{"formula": "Li4PoTe", "sg": "P4/mmm", "xc": "HSE06", "energy relative to the composition-weighted average of Li2Po and Li2Te in their Fm-3m forms [meV/atom]": 2.027}